We ran DFT-HSE06 on Al1 As3 Ga4 Sb2 (Imm2) and found that its formation enthalpy is -0.39 eV per atom. We ran DFT-r2SCAN on TaNbSi3C5 (P3m1) (+2% uniaxial strain along [1-100], other dimensions held) and found that its average DOS within approximately ±0.2 eV of the Fermi level is 0.300 states/eV per atom, its energy relative to the unstrained structure is 5.927 meV per atom and its uniaxial stress (tension positive) is 8.023 GPa.